Calculated properties

compound, symmetry, case, functional, remark, result
BaZnF4, "Cmc21, #36", Zn-on-Ba antisite (Zn(Ba)), r2SCAN with HSE06 band edges, -, "PL FWHM (300 K, hole capture, initial charge -2) 0.80 eV"
Mg3Te2Se, "Cc, #9", vacant Se site (Va(Se)), r2SCAN+rVV10 with HSE06 band edges, further charges may be stable, emission FWHM at 300 K for electron capture in charge state +2 0.54 eV
zinc-blende ZnS, F-43m, Sb on S's site, HSE, -, emission FWHM at 300 K for electron capture in charge state 0 0.39 eV
w-BN, P63mc, interstitial N, r2SCAN with HSE06 band edges, -, emission FWHM at 300 K for electron capture in charge state 0 0.74 eV
beta-Si3N4, -, Au interstitial (Au(i)), HSE, -, "PL FWHM (300 K, hole capture, initial charge 0) 0.62 eV"
Rh2O3(II)-type Ga2O3, -, interstitial O (O(i)), r2SCAN with HSE06 band edges, -, emission FWHM at 300 K for electron capture in charge state +1 0.70 eV
Ga3AlP4, "P-43m, #215", P-on-Al antisite (P(Al)), r2SCAN with HSE06 band edges, -, "PL FWHM (300 K, hole capture, initial charge +1) 0.27 eV"
HgCd2S3, "Cc, #9", interstitial S (S(i)), r2SCAN+rVV10 with HSE06 band edges, -, emission FWHM at 300 K for electron capture in charge state +1 0.39 eV
wurtzite ZnO, "P63mc, #186", O-site As (As(O)), DD-RSH-CAM, further charges may be stable, "PL FWHM (300 K, hole capture, initial charge -1) 0.51 eV"
beta-GaSe, -, Se-site I (I(Se)), r2SCAN+rVV10 with HSE06 band edges, -, "PL FWHM (300 K, hole capture, initial charge 0) 0.46 eV"
trigonal SbI3, -, vacant Sb site (Va(Sb)), r2SCAN+rVV10 with HSE06 band edges, further charges may be stable, emission FWHM at 300 K for electron capture in charge state -2 0.47 eV
β-Li3TaO4, -, Ta-site Ti (Ti(Ta)), r2SCAN with HSE06 band edges, further charges may be stable, emission FWHM at 300 K for electron capture in charge state 0 0.82 eV